Computed values

Measurements on MnFe2O4 (Fd-3m) find a density of 5 g/cm³ (spinel, 293 K). Within r²SCAN+U, jacobsite (manganese ferrite) is found to have a D_calc of 4.93 g/cm3.
Within r2SCAN, Lu₂Ni₃Si₅ [Ibam, orthorhombic] is found to have a magnetization M of 0.0 μ_B/atom.
MgTiNi2Sb2 [I-42d] was studied in r2SCAN, where its E_form equals -0.6 eV/atom.
Within r²SCAN+rVV10, BH₄KO₄ [I4₁/a, tetragonal] is found to have a magnetization M of 0.0 μ_B/atom.
LiO₂Tl [I4₁/amd, tetragonal] was studied in r2SCAN (remark: the crystal is unstable), where its energy required to liberate one O₂ molecule equals 1.63 eV per molecule.
AsBa₃Bi [Pnma, orthorhombic] was studied in r2SCAN, where its magnetization M equals 0.0 μ_B/atom.
Within HSE06, K2Zn3SiAs4 [C222] is found to have an E_form of -0.4 eV/atom.
As measured, In(OH)3 (dzhalindite, Im-3) has a density of 4.34 g/cm³. Within r2SCAN, indium hydroxide [Cc, monoclinic] is found to have a D_calc of 4.51 g/cm3, an energy above the lowest-energy combination of other phases of 24 meV atom⁻¹ and an energy of cohesion of 3.91 eV/atom.
Within r²SCAN+U, CaMnO₂ [P4₂/mmc, tetragonal] is found to have a cell volume per atom of 12 A^3/atom.
Within r2SCAN, AuTiS2 [R-3m] is found to have a D_calc of 6.80 g/cm3, an energy of cohesion of 4.57 eV/atom and an electronic density of states at the Fermi level N(E_F) of 0.405 per eV per atom.
LiMn₂Te₄Zn [I4̄, tetragonal] was studied in PBE, where its D_calc equals 4.74 g/cm3, its energy above the lowest-energy combination of other phases equals 90 meV atom⁻¹, its energy of cohesion equals 2.84 eV/atom and its electronic density of states at the Fermi level N(E_F) equals 0.41 per eV per atom.
NdNiAs [P63/mmc] was studied in PBE, where its D_calc equals 7.75 g/cm3, its energy above the lowest-energy combination of other phases equals -22 meV atom⁻¹ and its electronic density of states at the Fermi level N(E_F) equals 0.48 per eV per atom.